Calculated properties

With DFT (PBEsol), we obtain for Zn substituting for Pd (Zn_{Pd}) in La5PdCu2 (space group No. 69) (1 out of 4) a density of states within about 0.4 eV of the Fermi level of 1.263 states/eV per atom.

Calculations on BaAuZn2Ga (space group No. 107) with r2SCAN meta-GGA yield a density of states within about 0.4 eV of the Fermi level of 0.452 states/eV per atom.

With MS1, we obtain for HfZrAsP (space group No. 187) (remark: doubtful: it includes the strain energy of another functional's geometry) a formation energy of -1.30 eV per atom.

With r2SCAN meta-GGA, we obtain for MgCdSc3Ag (space group No. 139) a transverse speed of sound in a polycrystal of 2.806 km/s and an elastic Debye temperature of 334.2 K.

Calculations on Na2ThF6 (space group No. 162) with DFT (PBEsol) yield a shear modulus (Hill average) of 18.49 GPa, a Young's modulus (Hill average) of 47.97 GPa, an elastic constant C11 of 53.63 GPa, an elastic constant C12 of 25.61 GPa and an elastic constant C13 of 35.32 GPa.

Calculations on neutral interstitial Fe (Fe_{i}) in Na2FeSe2 (space group No. 72) (30-atom supercell) with DFT (PBEsol) (remark: not the ground state) yield a net spin moment of the cell of 26 μB and a largest spin moment on one atom of 3.192 μB.

With PET-OMat-S (machine-learned potential), we obtain for a MgTi(1 0 1) slab (space group No. 129) (10.9-Å-thick slab) a surface energy of 1.23 J/m².

Calculations on Sc substituting for Pt (Sc_{Pt}) in isoferroplatinum (FePt3) (1 out of 24) with BEEF-vdW (remark: not the ground state) yield a density of states within about 0.4 eV of the Fermi level of 0.989 states/eV per atom, a spin polarisation near the Fermi level of -43.50 % and a largest spin moment on one atom of 3.155 μB.

With CHGNet 0.3.0 (machine-learned potential), we obtain for BaAg2GaSn (space group No. 129) a volume of 25.9 Å³ per atom.

With OFR2, we obtain for Zr substituting for Hf (Zr_{Hf}) in Ca2HfO4 (space group No. 55) (1 out of 4) (remark: doubtful: it includes the strain energy of another functional's geometry) a substitution energy of 0.40 eV.

Calculations on TaMoN2 (space group No. 187) with r2SCAN meta-GGA yield a lattice constant a of 2.880 Å, a lattice constant c of 11.54 Å, a density of 12.22 g/cm³, a mean distance to the nearest neighbour of 2.192 Å and a shortest distance between two atoms of 2.175 Å.

Calculations on Mn substituting for Nb in NbS (space group P3m1) (1 in 18) with HSE06 hybrid DFT (remark: doubtful: the cell isn't fully relaxed) yield a substitution energy of 0.35 eV.

With WC, we obtain for PtNiAl3 (space group No. 156) (remark: doubtful: it includes the strain energy of another functional's geometry) a formation energy of -0.80 eV per atom.

With DFT-LDA, we obtain for a ZrS(1 0 0) slab (space group No. 129) (8.9-Å-thick slab) a work function of 3.15 eV.

Calculations on an Y3Cu2In3(10-10) slab (space group No. 189) (12.9-Å-thick slab) with r2SCAN meta-GGA yield a surface energy of 1.40 J/m².

With HSE06 hybrid DFT, we obtain for a neutral missing Li atom (v_{Li}) in LiCa2RuO6 (space group No. 14) (relative to the pure elements, supercell of 40 atoms) (remark: doubtful: it includes the strain energy of another functional's geometry) a formation energy of 5.10 eV.

With rev-vdW-DF2, we obtain for YSc5AlN7 (space group No. 8) a theoretical gap between filled and empty levels of 0.174 eV.

Calculations on In substituting for Ni (In_{Ni}) in ZrNi2Si2 (space group No. 139) (1 out of 10) with DFT (PBEsol) yield a substitution energy of 2.81 eV.

With PET-OMat-S (machine-learned potential), we obtain for a MgSc5Zn4(1 1 0) slab (space group No. 123) (9.3-Å-thick slab) a surface energy of 1.13 J/m².

With r2SCAN meta-GGA, we obtain for zinc-blende ScN (space group F-43m) a median energy of the optical transitions of 6.101 eV.

With BEEF-vdW, we obtain for V2MoCr (space group No. 123) a density of states within about 0.2 eV of the Fermi level of 0.818 states/eV per atom and a mean Fermi velocity of 4.908 10⁵ m/s.

With DD-PBE0, we obtain for Nb substituting for V in HfVF6 (space group Fm-3m) (1 in 4) a theoretical widest gap near the Fermi level of 4.004 eV, a theoretical gap between filled and empty levels of 4.004 eV and a largest spin moment on one atom of 2.735 μB.

With r2SCAN meta-GGA, we obtain for a neutral missing vanadium atom (Va_{V}) (13-fold site) in V6Ge2P (space group No. 157) (relative to the pure elements, supercell of 27 atoms) a formation energy of 2.17 eV.

Calculations on C substituting for B in LaOs2B2 (space group Fddd) (1 in 12) with r2SCAN meta-GGA yield a lattice constant a of 6.546 Å, a lattice constant b of 9.177 Å, a lattice constant c of 10.19 Å, a mean distance from the doped site to its 4 nearest neighbours of 2.069 Å and a change in volume per atom of -0.526 %.